DFT results

AM05 predicts that Al₂GaInScN₅ [Cm, monoclinic] (remark: doubtful: it includes the strain energy of another functional's geometry) has a mixing enthalpy with respect to Imm2 In₂GaAl₂N₅ and Imm2 Sc₂GaAl₂N₅ of -3.535 meV per atom.